Computed values

Crystal & Case & Functional & Remark & Result \\
\hline
clean m-HfO$_2$(-111) & surface O atom (bonded to 2 Hf, and to Ta of the adsorbate; 0.1 Å above the adsorbate-free surface's top heavy atom) beside reacted TaF5 (split into F4Ta (on Hf and O) and F (on Hf)), surface coverage 0.76 nm⁻² & r2SCAN+rVV10 & other products may be lower & shortest O–Hf bond length 2.10 Å; longest O–Hf bond 2.24 Å; O–Ta(ads) bond length 1.91 Å \\
GeSe with an amorphous structure & reaction Ge-Ge + CH3OH → Ge-OCH3 + H-Ge of one molecule with one Ge-Ge bond, at one 2.52 Å bond picked for a low transition state and for a low product, with the attacked Ge bonded to 3 Se and 1 Ge, and the leaving Ge to 2 Se and 2 Ge at angles of 96°, 102° and 140° to the bond, before the molecule comes & r2SCAN+rVV10 & a learned potential made the glass & Bader atomic charge Q of the attacked germanium centre 0.78 e; partial charge (Bader) on the leaving Ge 0.51 e \\